Relaxed structures from a DFT study of F2 adsorbed on hydroxylated monoclinic HfO2(001), with 7.6 bridging OH per nm²

They can include metastable forms and reference structures, such as a clean host or a free molecule. Learned potentials proposed many of the starting structures, and made any amorphous part.

A slab (F2H16Hf32O72), relaxed in r2SCAN+rVV10 with the first 36 atoms held:
122
Lattice="10.179 0 0 0 10.3684 0 0 0 28" pbc="T T F"
H 3.292 1.962 5
H 8.381 1.962 5.001
H 3.289 7.146 5
H 8.379 7.145 5
O 3.831 1.323 5.473
O 8.92 1.323 5.473
O 3.829 6.508 5.472
O 8.919 6.507 5.472
H 0.565 0.193 5.641
H 5.654 0.192 5.641
H 0.564 5.377 5.64
H 5.653 5.374 5.643
O 4.339 3.885 5.775
O 9.429 3.885 5.775
O 4.34 9.069 5.774
O 9.429 9.069 5.774
O 1.188 0.791 6.1
O 6.277 0.791 6.099
O 1.187 5.975 6.099
O 6.276 5.973 6.1
Hf 2.993 4.966 6.691
Hf 8.083 4.966 6.691
Hf 2.994 10.15 6.691
Hf 8.083 10.15 6.691
Hf 5.069 2.405 6.925
Hf 10.159 2.406 6.925
Hf 5.069 7.59 6.924
Hf 10.158 7.59 6.924
O 1.733 3.438 7.218
O 6.823 3.437 7.218
O 1.733 8.621 7.218
O 6.823 8.621 7.218
O 3.591 1.225 8.029
O 8.681 1.225 8.029
O 3.591 6.409 8.028
O 8.681 6.409 8.028
O 4.035 3.882 8.302
O 9.124 3.885 8.304
O 4.038 9.073 8.313
O 9.121 9.072 8.318
O 0.814 1.642 8.837
O 5.904 1.641 8.842
O 0.817 6.832 8.826
O 5.904 6.831 8.829
Hf 2.467 2.766 9.198
Hf 7.555 2.771 9.199
Hf 2.462 7.963 9.2
Hf 7.545 7.965 9.209
Hf 4.703 5.393 9.636
Hf 9.784 5.408 9.645
Hf 4.713 0.208 9.673
Hf 9.789 0.218 9.66
O 1.294 4.26 9.923
O 6.39 4.256 9.929
O 1.298 9.452 9.946
O 6.4 9.45 9.966
O 3.125 1.321 10.629
O 8.212 1.33 10.622
O 3.136 6.508 10.579
O 8.211 6.517 10.594
O 3.615 3.827 10.853
O 8.71 3.841 10.857
O 3.621 9.023 10.874
O 8.719 9.034 10.899
O 0.363 0.909 11.531
O 0.361 6.1 11.503
O 5.458 6.077 11.5
O 5.45 0.886 11.561
Hf 2.058 4.973 11.77
Hf 7.151 4.959 11.799
Hf 2.043 10.125 11.833
Hf 7.179 10.141 11.877
Hf 4.325 7.571 12.247
Hf 4.247 2.367 12.275
Hf 9.344 2.386 12.269
Hf 9.367 7.588 12.286
O 5.901 3.515 12.606
O 0.829 3.555 12.614
O 0.902 8.64 12.596
O 5.996 8.672 12.606
O 2.734 6.455 13.139
O 7.79 1.308 13.242
O 7.812 6.463 13.161
O 2.646 1.257 13.259
O 3.152 3.95 13.389
O 8.221 3.964 13.394
O 3.222 9.094 13.42
O 8.315 9.149 13.507
O 4.952 1.732 14.23
O 10.094 1.786 14.191
O 5.027 6.902 14.201
O 10.12 6.862 14.236
Hf 1.617 2.842 14.44
Hf 6.685 2.788 14.475
Hf 1.695 7.879 14.498
Hf 6.78 7.985 14.562
Hf 3.791 5.383 14.737
Hf 3.902 0.028 14.782
Hf 8.812 5.38 14.781
Hf 8.914 0.276 14.986
O 0.539 9.496 15.156
O 5.606 4.435 15.316
O 5.548 9.485 15.262
O 0.482 4.416 15.351
H 6.494 0.439 15.728
O 2.341 1.198 15.707
H 1.128 5.075 15.692
H 6.25 5.116 15.652
O 2.447 6.429 15.707
O 7.42 6.391 15.705
O 7.136 1.197 15.756
O 2.975 3.729 15.836
O 8.082 3.651 15.855
H 0.96 9.888 15.936
O 2.886 9.008 16.021
O 8.063 8.978 15.979
H 8.498 3.113 16.536
H 3.386 8.349 16.511
F 9.617 0.91 16.711
H 2.957 3.548 16.777
H 7.954 8.9 16.928
F 2.534 1.408 17.121

A slab (F2H16Hf32O72), relaxed in r2SCAN+rVV10 with the first 36 atoms held:
122
Lattice="10.179 0 0 0 10.3684 0 0 0 28" pbc="T T F"
H 3.292 1.962 5
H 8.381 1.962 5.001
H 3.289 7.146 5
H 8.379 7.145 5
O 3.831 1.323 5.473
O 8.92 1.323 5.473
O 3.829 6.508 5.472
O 8.919 6.507 5.472
H 0.565 0.193 5.641
H 5.654 0.192 5.641
H 0.564 5.377 5.64
H 5.653 5.374 5.643
O 4.339 3.885 5.775
O 9.429 3.885 5.775
O 4.34 9.069 5.774
O 9.429 9.069 5.774
O 1.188 0.791 6.1
O 6.277 0.791 6.099
O 1.187 5.975 6.099
O 6.276 5.973 6.1
Hf 2.993 4.966 6.691
Hf 8.083 4.966 6.691
Hf 2.994 10.15 6.691
Hf 8.083 10.15 6.691
Hf 5.069 2.405 6.925
Hf 10.159 2.406 6.925
Hf 5.069 7.59 6.924
Hf 10.158 7.59 6.924
O 1.733 3.438 7.218
O 6.823 3.437 7.218
O 1.733 8.621 7.218
O 6.823 8.621 7.218
O 3.591 1.225 8.029
O 8.681 1.225 8.029
O 3.591 6.409 8.028
O 8.681 6.409 8.028
O 4.034 3.887 8.313
O 9.123 3.887 8.313
O 4.033 9.071 8.314
O 9.123 9.072 8.312
O 0.815 1.643 8.834
O 5.905 1.641 8.834
O 0.815 6.827 8.834
O 5.905 6.826 8.833
Hf 2.463 2.771 9.203
Hf 7.552 2.771 9.203
Hf 2.462 7.955 9.204
Hf 7.552 7.956 9.202
Hf 4.699 0.218 9.657
Hf 9.79 0.218 9.655
Hf 4.699 5.403 9.655
Hf 9.789 5.401 9.655
O 1.297 4.256 9.948
O 6.386 4.257 9.948
O 1.299 9.443 9.948
O 6.385 9.44 9.949
O 3.13 1.328 10.598
O 8.22 1.327 10.597
O 3.13 6.512 10.597
O 8.219 6.512 10.596
O 3.622 3.841 10.878
O 8.712 3.839 10.878
O 3.622 9.025 10.885
O 8.711 9.023 10.877
O 0.364 0.904 11.533
O 5.454 0.908 11.531
O 0.362 6.088 11.531
O 5.454 6.092 11.531
Hf 2.055 4.948 11.821
Hf 7.144 4.948 11.82
Hf 2.055 10.131 11.824
Hf 7.145 10.133 11.821
Hf 4.289 2.402 12.271
Hf 9.378 2.399 12.274
Hf 4.289 7.583 12.277
Hf 9.374 7.582 12.269
O 0.859 3.51 12.629
O 5.948 3.513 12.628
O 0.861 8.687 12.62
O 5.947 8.698 12.631
O 2.715 1.28 13.17
O 7.802 1.281 13.171
O 2.711 6.463 13.17
O 7.801 6.465 13.17
O 3.172 3.945 13.442
O 8.262 3.946 13.441
O 8.263 9.13 13.44
O 3.171 9.127 13.458
O 5.005 1.756 14.265
O 10.092 1.755 14.27
O 5.004 6.937 14.268
O 10.092 6.934 14.262
Hf 1.678 2.761 14.547
Hf 6.77 2.763 14.546
Hf 1.669 7.939 14.539
Hf 6.77 7.944 14.546
Hf 3.752 0.228 14.79
Hf 8.835 0.217 14.793
Hf 3.747 5.399 14.793
Hf 8.835 5.398 14.794
O 0.478 4.394 15.341
O 5.569 4.395 15.34
O 0.483 9.574 15.319
O 5.564 9.575 15.342
O 2.411 1.3 15.719
O 7.49 1.299 15.717
O 2.41 6.492 15.718
O 7.49 6.48 15.718
H 1.094 4.983 15.821
H 6.187 4.995 15.806
H 1.077 10.153 15.835
H 6.182 10.164 15.82
O 2.912 3.856 15.997
O 8.005 3.852 15.998
O 2.922 9.036 16.019
O 8.005 9.038 15.994
H 3.423 3.221 16.504
H 8.525 3.214 16.492
H 3.45 8.382 16.487
H 8.519 8.413 16.511
F 1.83 9.504 17.9
F 1.072 9.803 19.107

A slab (F2H16Hf32O72), relaxed in r2SCAN+rVV10 with the first 36 atoms held:
122
Lattice="10.179 0 0 0 10.3684 0 0 0 28" pbc="T T F"
H 3.292 1.962 5
H 8.381 1.962 5.001
H 3.289 7.146 5
H 8.379 7.145 5
O 3.831 1.323 5.473
O 8.92 1.323 5.473
O 3.829 6.508 5.472
O 8.919 6.507 5.472
H 0.565 0.193 5.641
H 5.654 0.192 5.641
H 0.564 5.377 5.64
H 5.653 5.374 5.643
O 4.339 3.885 5.775
O 9.429 3.885 5.775
O 4.34 9.069 5.774
O 9.429 9.069 5.774
O 1.188 0.791 6.1
O 6.277 0.791 6.099
O 1.187 5.975 6.099
O 6.276 5.973 6.1
Hf 2.993 4.966 6.691
Hf 8.083 4.966 6.691
Hf 2.994 10.15 6.691
Hf 8.083 10.15 6.691
Hf 5.069 2.405 6.925
Hf 10.159 2.406 6.925
Hf 5.069 7.59 6.924
Hf 10.158 7.59 6.924
O 1.733 3.438 7.218
O 6.823 3.437 7.218
O 1.733 8.621 7.218
O 6.823 8.621 7.218
O 3.591 1.225 8.029
O 8.681 1.225 8.029
O 3.591 6.409 8.028
O 8.681 6.409 8.028
O 4.032 3.886 8.314
O 9.128 3.89 8.313
O 4.035 9.069 8.308
O 9.121 9.069 8.309
O 5.912 1.634 8.824
O 0.812 1.651 8.837
O 0.812 6.833 8.847
O 5.908 6.82 8.822
Hf 2.457 2.781 9.209
Hf 7.553 2.773 9.197
Hf 2.467 7.954 9.203
Hf 7.549 7.951 9.198
Hf 9.792 0.212 9.644
Hf 4.695 0.222 9.652
Hf 4.695 5.405 9.65
Hf 9.803 5.395 9.671
O 6.382 4.259 9.938
O 1.304 9.444 9.931
O 1.313 4.275 9.956
O 6.369 9.422 9.958
O 3.125 1.331 10.598
O 8.224 1.324 10.587
O 3.126 6.51 10.611
O 8.217 6.515 10.615
O 8.709 3.837 10.867
O 3.629 3.851 10.887
O 3.627 9.019 10.872
O 8.697 9.027 10.871
O 0.366 0.884 11.516
O 5.46 0.926 11.505
O 5.472 6.121 11.501
O 0.343 6.061 11.579
Hf 7.13 4.945 11.807
Hf 2.058 10.123 11.807
Hf 7.143 10.152 11.802
Hf 2.09 4.961 11.87
Hf 9.409 2.387 12.246
Hf 4.274 2.408 12.276
Hf 4.275 7.562 12.286
Hf 9.337 7.576 12.27
O 0.896 3.485 12.589
O 5.952 3.507 12.606
O 0.826 8.683 12.595
O 5.922 8.754 12.695
O 2.713 1.278 13.165
O 7.817 1.268 13.15
O 7.737 6.422 13.236
O 2.72 6.502 13.202
O 8.284 3.891 13.404
O 3.142 9.137 13.412
O 8.247 9.127 13.445
O 3.208 3.967 13.489
O 5.031 1.673 14.214
O 10.123 1.765 14.236
O 5.05 6.917 14.21
O 9.996 6.97 14.24
Hf 1.743 2.745 14.525
Hf 6.74 2.753 14.504
Hf 1.614 7.945 14.511
Hf 6.728 8.019 14.5
Hf 8.973 5.26 14.696
Hf 3.74 0.174 14.781
Hf 8.837 0.273 14.775
Hf 3.744 5.484 15.036
O 0.54 4.422 15.199
O 5.527 4.242 15.304
O 0.446 9.592 15.334
O 5.542 9.557 15.375
H 1.165 5.198 15.527
O 2.04 6.37 15.646
O 2.402 1.231 15.713
O 7.581 1.439 15.725
O 8.089 6.783 15.842
H 1.086 10.2 15.762
O 2.936 8.899 15.922
O 2.858 3.797 16.025
O 7.956 4.028 15.999
O 7.911 9.201 16.021
H 6.147 10.034 15.969
H 5.948 4.619 16.09
F 6.771 6.563 16.477
H 3.402 8.293 16.51
H 8.486 8.602 16.505
H 3.341 3.226 16.624
H 8.371 3.398 16.595
F 4.44 6.137 16.763

A slab (F2H16Hf32O72), relaxed in r2SCAN+rVV10 with the first 36 atoms held:
122
Lattice="10.179 0 0 0 10.3684 0 0 0 28" pbc="T T F"
H 3.292 1.962 5
H 8.381 1.962 5.001
H 3.289 7.146 5
H 8.379 7.145 5
O 3.831 1.323 5.473
O 8.92 1.323 5.473
O 3.829 6.508 5.472
O 8.919 6.507 5.472
H 0.565 0.193 5.641
H 5.654 0.192 5.641
H 0.564 5.377 5.64
H 5.653 5.374 5.643
O 4.339 3.885 5.775
O 9.429 3.885 5.775
O 4.34 9.069 5.774
O 9.429 9.069 5.774
O 1.188 0.791 6.1
O 6.277 0.791 6.099
O 1.187 5.975 6.099
O 6.276 5.973 6.1
Hf 2.993 4.966 6.691
Hf 8.083 4.966 6.691
Hf 2.994 10.15 6.691
Hf 8.083 10.15 6.691
Hf 5.069 2.405 6.925
Hf 10.159 2.406 6.925
Hf 5.069 7.59 6.924
Hf 10.158 7.59 6.924
O 1.733 3.438 7.218
O 6.823 3.437 7.218
O 1.733 8.621 7.218
O 6.823 8.621 7.218
O 3.591 1.225 8.029
O 8.681 1.225 8.029
O 3.591 6.409 8.028
O 8.681 6.409 8.028
O 4.032 3.885 8.306
O 9.127 3.884 8.3
O 4.034 9.072 8.317
O 9.126 9.073 8.315
O 0.813 1.641 8.841
O 5.903 1.646 8.838
O 0.816 6.829 8.83
O 5.901 6.835 8.831
Hf 2.463 2.77 9.197
Hf 7.56 2.765 9.198
Hf 2.457 7.963 9.208
Hf 7.548 7.964 9.201
Hf 4.689 5.406 9.646
Hf 9.792 5.396 9.641
Hf 4.709 0.214 9.659
Hf 9.799 0.211 9.672
O 1.295 4.256 9.937
O 6.384 4.26 9.917
O 6.405 9.464 9.941
O 1.303 9.444 9.964
O 3.131 1.325 10.607
O 8.214 1.321 10.636
O 3.118 6.516 10.599
O 8.219 6.509 10.581
O 8.709 3.824 10.844
O 3.608 3.837 10.86
O 3.628 9.032 10.892
O 8.717 9.024 10.884
O 5.459 0.9 11.541
O 0.356 6.081 11.518
O 5.442 6.085 11.503
O 0.363 0.889 11.554
Hf 2.045 4.944 11.813
Hf 7.154 4.979 11.754
Hf 7.149 10.124 11.846
Hf 2.079 10.131 11.865
Hf 4.242 2.374 12.25
Hf 9.358 2.376 12.283
Hf 4.281 7.583 12.275
Hf 9.405 7.591 12.268
O 6.013 8.602 12.538
O 0.823 3.51 12.62
O 5.902 3.557 12.596
O 0.896 8.667 12.623
O 7.828 6.463 13.14
O 2.703 1.298 13.193
O 2.699 6.464 13.171
O 7.76 1.282 13.289
O 3.145 3.947 13.415
O 8.23 3.978 13.353
O 3.202 9.145 13.492
O 8.295 9.125 13.455
O 4.996 1.758 14.203
O 5.014 6.86 14.215
O 10.046 1.741 14.252
O 10.095 6.915 14.252
Hf 6.665 2.873 14.401
Hf 1.646 2.736 14.532
Hf 6.805 7.827 14.459
Hf 1.704 7.915 14.539
Hf 8.874 5.34 14.762
Hf 3.724 5.369 14.787
Hf 8.874 0.166 14.873
Hf 3.773 0.254 14.961
F 5.565 9.418 14.968
O 5.566 4.418 15.337
O 0.481 9.59 15.286
O 0.496 4.385 15.356
H 1.126 10.303 15.579
O 2.196 1.202 15.693
H 1.135 5.043 15.726
H 6.224 5.078 15.681
O 7.446 6.32 15.673
O 2.326 6.385 15.707
O 8.049 3.649 15.808
O 7.047 1.204 15.873
O 2.969 3.74 15.94
O 7.939 8.924 15.896
O 2.976 8.928 15.955
H 6.238 0.842 16.404
H 8.443 2.997 16.412
H 3.456 3.146 16.517
O 8.302 1.158 16.643
F 4.802 0.707 16.69
H 7.933 8.743 16.837
H 2.916 8.782 16.901

A slab (F2H16Hf32O72), relaxed in r2SCAN+rVV10 with the first 36 atoms held:
122
Lattice="10.179 0 0 0 10.3684 0 0 0 28" pbc="T T F"
H 3.292 1.962 5
H 8.381 1.962 5.001
H 3.289 7.146 5
H 8.379 7.145 5
O 3.831 1.323 5.473
O 8.92 1.323 5.473
O 3.829 6.508 5.472
O 8.919 6.507 5.472
H 0.565 0.193 5.641
H 5.654 0.192 5.641
H 0.564 5.377 5.64
H 5.653 5.374 5.643
O 4.339 3.885 5.775
O 9.429 3.885 5.775
O 4.34 9.069 5.774
O 9.429 9.069 5.774
O 1.188 0.791 6.1
O 6.277 0.791 6.099
O 1.187 5.975 6.099
O 6.276 5.973 6.1
Hf 2.993 4.966 6.691
Hf 8.083 4.966 6.691
Hf 2.994 10.15 6.691
Hf 8.083 10.15 6.691
Hf 5.069 2.405 6.925
Hf 10.159 2.406 6.925
Hf 5.069 7.59 6.924
Hf 10.158 7.59 6.924
O 1.733 3.438 7.218
O 6.823 3.437 7.218
O 1.733 8.621 7.218
O 6.823 8.621 7.218
O 3.591 1.225 8.029
O 8.681 1.225 8.029
O 3.591 6.409 8.028
O 8.681 6.409 8.028
O 4.034 3.887 8.313
O 9.123 3.887 8.313
O 4.033 9.071 8.314
O 9.123 9.072 8.312
O 0.816 1.643 8.834
O 5.905 1.641 8.834
O 0.815 6.827 8.834
O 5.905 6.826 8.833
Hf 2.463 2.771 9.203
Hf 7.552 2.771 9.203
Hf 2.462 7.955 9.204
Hf 7.552 7.956 9.202
Hf 4.699 0.218 9.657
Hf 9.79 0.218 9.655
Hf 4.699 5.403 9.655
Hf 9.789 5.401 9.655
O 1.297 4.256 9.948
O 6.386 4.257 9.948
O 1.299 9.443 9.948
O 6.385 9.44 9.949
O 3.13 1.328 10.597
O 8.22 1.327 10.597
O 3.13 6.512 10.597
O 8.219 6.512 10.596
O 3.622 3.841 10.878
O 8.711 3.839 10.878
O 3.622 9.025 10.885
O 8.711 9.024 10.877
O 0.364 0.905 11.533
O 5.454 0.908 11.531
O 0.362 6.088 11.531
O 5.454 6.093 11.531
Hf 2.055 4.948 11.821
Hf 7.144 4.948 11.82
Hf 2.055 10.131 11.824
Hf 7.145 10.133 11.821
Hf 4.289 2.402 12.271
Hf 9.378 2.399 12.274
Hf 4.289 7.583 12.277
Hf 9.374 7.582 12.27
O 0.859 3.511 12.63
O 5.947 3.513 12.628
O 0.861 8.688 12.621
O 5.946 8.699 12.632
O 2.715 1.28 13.17
O 7.802 1.281 13.171
O 2.711 6.463 13.17
O 7.801 6.465 13.17
O 3.172 3.945 13.442
O 8.261 3.947 13.442
O 8.263 9.13 13.44
O 3.171 9.127 13.458
O 5.005 1.756 14.264
O 10.092 1.755 14.269
O 5.004 6.937 14.268
O 10.092 6.934 14.262
Hf 1.678 2.761 14.546
Hf 6.77 2.763 14.546
Hf 1.669 7.939 14.54
Hf 6.77 7.945 14.546
Hf 3.752 0.229 14.79
Hf 8.834 0.217 14.792
Hf 3.747 5.399 14.793
Hf 8.835 5.398 14.794
O 0.478 4.394 15.342
O 5.568 4.395 15.341
O 0.483 9.576 15.319
O 5.564 9.575 15.343
O 2.412 1.301 15.719
O 7.49 1.3 15.717
O 2.411 6.494 15.719
O 7.49 6.48 15.718
H 1.094 4.98 15.824
H 6.186 4.993 15.807
H 1.075 10.155 15.836
H 6.182 10.162 15.823
O 2.911 3.857 15.997
O 8.005 3.853 15.998
O 2.922 9.037 16.02
O 8.004 9.038 15.994
H 3.421 3.222 16.505
H 8.523 3.214 16.493
H 3.45 8.382 16.485
H 8.52 8.415 16.512
F 1.826 9.496 17.898
F 1.066 9.786 19.107

A slab (F2H16Hf32O72), relaxed in r2SCAN+rVV10 with the first 36 atoms held:
122
Lattice="10.179 0 0 0 10.3684 0 0 0 28" pbc="T T F"
H 3.292 1.962 5
H 8.381 1.962 5.001
H 3.289 7.146 5
H 8.379 7.145 5
O 3.831 1.323 5.473
O 8.92 1.323 5.473
O 3.829 6.508 5.472
O 8.919 6.507 5.472
H 0.565 0.193 5.641
H 5.654 0.192 5.641
H 0.564 5.377 5.64
H 5.653 5.374 5.643
O 4.339 3.885 5.775
O 9.429 3.885 5.775
O 4.34 9.069 5.774
O 9.429 9.069 5.774
O 1.188 0.791 6.1
O 6.277 0.791 6.099
O 1.187 5.975 6.099
O 6.276 5.973 6.1
Hf 2.993 4.966 6.691
Hf 8.083 4.966 6.691
Hf 2.994 10.15 6.691
Hf 8.083 10.15 6.691
Hf 5.069 2.405 6.925
Hf 10.159 2.406 6.925
Hf 5.069 7.59 6.924
Hf 10.158 7.59 6.924
O 1.733 3.438 7.218
O 6.823 3.437 7.218
O 1.733 8.621 7.218
O 6.823 8.621 7.218
O 3.591 1.225 8.029
O 8.681 1.225 8.029
O 3.591 6.409 8.028
O 8.681 6.409 8.028
O 4.035 3.886 8.312
O 9.122 3.886 8.306
O 4.033 9.072 8.315
O 9.126 9.066 8.304
O 0.821 1.638 8.833
O 5.905 1.64 8.822
O 0.814 6.828 8.832
O 5.913 6.81 8.829
Hf 2.459 2.781 9.201
Hf 7.55 2.773 9.202
Hf 2.463 7.953 9.205
Hf 7.55 7.957 9.192
Hf 4.691 0.229 9.653
Hf 9.81 0.202 9.652
Hf 4.698 5.4 9.663
Hf 9.796 5.393 9.652
O 1.3 4.268 9.932
O 6.379 9.452 9.925
O 6.361 4.225 9.997
O 1.298 9.415 9.97
O 3.104 1.314 10.614
O 8.233 1.323 10.585
O 3.13 6.51 10.597
O 8.199 6.499 10.606
O 3.608 3.823 10.873
O 8.699 3.85 10.853
O 3.625 9.038 10.893
O 8.706 9.005 10.854
O 0.366 0.863 11.527
O 5.468 0.973 11.507
O 0.35 6.08 11.533
O 5.453 6.102 11.524
Hf 2.07 4.962 11.836
Hf 7.17 5.034 11.818
Hf 7.139 10.132 11.78
Hf 2.066 10.102 11.876
Hf 9.396 2.385 12.226
Hf 4.142 2.332 12.277
Hf 4.257 7.596 12.298
Hf 9.396 7.587 12.279
O 0.858 3.497 12.578
O 5.883 3.546 12.626
O 5.966 8.682 12.573
O 0.863 8.67 12.655
O 7.774 1.266 13.144
O 2.661 1.293 13.194
O 2.699 6.484 13.163
O 7.827 6.475 13.193
O 8.312 3.896 13.379
O 3.146 3.954 13.424
O 8.266 9.14 13.386
O 3.187 9.153 13.503
O 5.837 4.414 13.824
O 10.041 1.732 14.18
O 4.995 1.769 14.198
O 4.992 6.969 14.229
O 10.05 6.9 14.288
Hf 6.841 2.552 14.483
Hf 1.628 2.73 14.519
Hf 6.727 7.981 14.454
Hf 1.702 7.907 14.56
Hf 8.828 5.308 14.74
Hf 8.898 0.136 14.784
Hf 3.798 5.372 14.867
Hf 3.758 0.289 15.062
O 5.67 9.574 15.175
O 0.42 4.372 15.344
O 0.484 9.54 15.35
H 1.084 5.066 15.63
H 1.123 10.28 15.622
O 2.068 1.177 15.674
O 2.267 6.316 15.668
O 7.623 1.257 15.753
O 7.414 6.426 15.772
O 3.034 3.643 15.851
O 7.767 3.867 15.915
O 8.034 8.916 15.92
H 6.125 10.04 15.897
O 2.983 8.884 15.959
H 6.684 5.882 16.153
F 5.152 5.243 16.319
H 8.511 8.321 16.5
H 8.125 3.313 16.616
H 3.26 3.264 16.704
F 4.514 0.838 16.781
H 2.998 8.683 16.896

A slab (H16Hf32O72), relaxed in r2SCAN+rVV10 with the first 36 atoms held:
120
Lattice="10.179 0 0 0 10.3684 0 0 0 28" pbc="T T F"
H 3.292 1.962 5
H 8.381 1.962 5.001
H 3.289 7.146 5
H 8.379 7.145 5
O 3.831 1.323 5.473
O 8.92 1.323 5.473
O 3.829 6.508 5.472
O 8.919 6.507 5.472
H 0.565 0.193 5.641
H 5.654 0.192 5.641
H 0.564 5.377 5.64
H 5.653 5.374 5.643
O 4.339 3.885 5.775
O 9.429 3.885 5.775
O 4.34 9.069 5.774
O 9.429 9.069 5.774
O 1.188 0.791 6.1
O 6.277 0.791 6.099
O 1.187 5.975 6.099
O 6.276 5.973 6.1
Hf 2.993 4.966 6.691
Hf 8.083 4.966 6.691
Hf 2.994 10.15 6.691
Hf 8.083 10.15 6.691
Hf 5.069 2.405 6.925
Hf 10.159 2.406 6.925
Hf 5.069 7.59 6.924
Hf 10.158 7.59 6.924
O 1.733 3.438 7.218
O 6.823 3.437 7.218
O 1.733 8.621 7.218
O 6.823 8.621 7.218
O 3.591 1.225 8.029
O 8.681 1.225 8.029
O 3.591 6.409 8.028
O 8.681 6.409 8.028
O 4.035 3.888 8.312
O 9.123 3.888 8.316
O 4.035 9.07 8.309
O 9.124 9.072 8.309
O 0.815 1.648 8.838
O 5.904 1.645 8.832
O 0.811 6.831 8.841
O 5.905 6.826 8.835
Hf 2.465 2.773 9.206
Hf 7.55 2.774 9.202
Hf 2.462 7.956 9.2
Hf 7.553 7.955 9.202
Hf 4.699 0.216 9.652
Hf 9.791 0.217 9.65
Hf 4.699 5.4 9.655
Hf 9.79 5.4 9.662
O 1.301 4.263 9.944
O 1.3 9.448 9.94
O 6.389 9.442 9.939
O 6.389 4.263 9.952
O 3.129 1.325 10.599
O 8.22 1.327 10.587
O 3.131 6.511 10.594
O 8.214 6.512 10.612
O 3.627 3.837 10.877
O 8.707 3.839 10.885
O 3.619 9.023 10.871
O 8.716 9.019 10.87
O 0.352 0.893 11.541
O 5.458 0.904 11.517
O 0.35 6.072 11.549
O 5.453 6.091 11.538
Hf 2.06 4.945 11.827
Hf 7.143 4.954 11.825
Hf 2.047 10.124 11.821
Hf 7.16 10.152 11.806
Hf 4.293 2.386 12.271
Hf 9.376 2.4 12.275
Hf 4.264 7.577 12.264
Hf 9.376 7.586 12.278
O 0.871 3.497 12.618
O 5.971 3.49 12.616
O 0.868 8.659 12.608
O 5.939 8.712 12.623
O 2.703 1.274 13.167
O 7.824 1.274 13.155
O 2.719 6.454 13.162
O 7.788 6.476 13.217
O 3.186 3.931 13.435
O 3.167 9.122 13.433
O 8.26 9.142 13.42
O 8.277 3.968 13.455
O 5.003 1.717 14.243
O 10.082 1.792 14.286
O 10.07 6.936 14.296
O 4.995 6.968 14.255
Hf 1.692 2.759 14.538
Hf 6.723 7.996 14.471
Hf 6.689 2.856 14.594
Hf 1.694 7.91 14.553
Hf 3.734 0.204 14.785
Hf 8.83 0.249 14.769
Hf 3.831 5.333 14.803
Hf 8.864 5.368 14.791
O 0.508 4.435 15.291
O 5.568 4.381 15.274
O 0.505 9.611 15.267
O 5.573 9.605 15.346
O 2.393 1.282 15.717
O 7.472 1.298 15.721
H 1.148 5.08 15.68
O 2.419 6.439 15.703
H 1.12 10.23 15.712
H 6.209 10.288 15.667
O 7.313 6.395 15.781
H 6.631 5.673 15.853
O 8.065 8.92 15.862
O 2.906 3.825 16.005
O 8.075 3.878 16.036
O 2.928 9.008 15.991
H 8.623 3.205 16.448
H 3.442 3.175 16.466
H 3.451 8.359 16.468
H 7.972 8.798 16.808
